First-principles data

DFT-r2SCAN run on Al2CO (P-6m2) finished: density = 3.263 g/cm³, mean distance to the nearest neighbour = 1.990 Å, lattice constant a = 3.447 Å, lattice constant c = 4.055 Å, mean distance from the Al site to its 4 nearest neighbours = 1.999 Å [experiment: Al2CO (wurtzite type, P63mc): density = 3.09 g/cm³ (X-ray density, x-ray diffraction)]